When an O vacancy in amorphous InGaZnO4 of low density (5.24 g/cm³) (32 sampled sites that can trap electrons, Fermi level at the conduction band minimum) is calculated with HSE06 (remark: a learned potential made the glass; not checked against measurements), the sites stable in the 0 charge state, as a share of all sites is 59 % and the sites stable in the +2 charge state, as a share of all sites is 41 %.
We ran HSE06 (relaxed in HSE06) on O-site vacancy in amorphous quaternary In–Ga–Zn–O, In:Ga:Zn = 1:1:2 (30 potential electron traps sampled, Fermi level at the conduction band bottom) (remark: a learned potential made the glass; not checked against measurements) and found that its sites stable in the 0 charge state, as a share of all sites is 57 % and its sites stable in the +2 charge state, as a share of all sites is 43 %.
We ran DD-PBE0 on V_O defect in amorphous Ga-Sn oxide, Ga/Sn = 1/1 (12 potential electron traps sampled, Fermi level at the conduction band bottom) (remark: a learned potential made the glass; not checked against measurements) and found that its sites stable in the 0 charge state, as a share of all sites is 75 % and its sites stable in the +2 charge state, as a share of all sites is 25 %.